Calculated properties

According to r2SCAN+rVV10, the band of the Hf-N stretch of N bonded to two C and Hf (mixed with the N-C stretch of CH3 bonded to N; the lower in wavenumber of 2 such; one mode per cell) at the reacting site before the step O-H* + (O)2Hf(NEtMe)2* → (O)3Hf(NEtMe)* + HNEtMe (earlier: Hf(NEtMe)4 binds at O-H and loses NEtMe as HNEtMe, then the grafted group loses NEtMe as HNEtMe to another O-H) on amorphous SiO₂ with a surface OH density of 4.1 nm⁻² (1.5 nm² supercell) (remark: not checked against measurements; one small patch, and a learned potential made the glass) has an infrared intensity I_⊥ (per cell, field perpendicular to the surface plane) of 11 km/mol.